Calculated properties

crystal  symmetry  case  theory  remark  result
HgTe  P3221, #154  Fe dopant on a Hg site (Fe_Hg), substitution level 1/12  hybrid DFT (HSE06)  -  c-axis length 10.38 Å; mean distance between the dopant and its 2 nearest neighbours 2.707 Å; volumetric strain based on volume per atom -2.375 %
Y2VIr3  R-3m, #166  neutral Y vacancy (Vac_Y), 24-site supercell, all Δμ = 0 relative to the elemental phases  r²SCAN-L  doubtful: it includes the strain energy of another functional's geometry  defect formation energy 2.9 eV